rMS-RPBEl gives InSc3N3Sb (space group P3m1) a density of states within about 0.2 eV of the Fermi level of 0.289 states/eV per atom.